Simulation summary

Calculations on Co4Fe3Si (I4/mmm, No. 139) with HSE06 hybrid DFT yield a density of electronic states g(E) within roughly 0.2 eV on either side of the Fermi level of 0.118 states/eV per atom, a spin polarisation near the Fermi level of 99.98 %, a G_H of 123.9 GPa, a modulus of elasticity (Hill average) of 307.7 GPa, a C11 of 384.7 GPa and a C12 of 71.37 GPa.
Calculations on Tl3SbF6 (R3, No. 146) with GGA-PBEsol yield a reciprocal of the direction-averaged inverse hole effective mass of 1.885 m₀.